Calculated properties

compound  symmetry  case  theory  smallest-magnitude principal value of the ¹⁷O hyperfine tensor [MHz]  oxygen-17 hyperfine interaction tensor eigenvalue with the middle absolute value [MHz]  ¹⁷O A-tensor eigenvalue of largest magnitude [MHz]  A_iso^core(¹⁷O) [MHz]
monoclinic hafnium oxide  P2_1/c, #14  Al_Hf-W_Hf, charge -1, spin 1, about C1 symmetry, nucleus: O with 2 Hf at 2.04 to 2.11 Å and 1 W at 2.08 Å, 2.08 Å from the atom with the most spin  DFT-HSE06  2.83  -3.97  7.04  2.28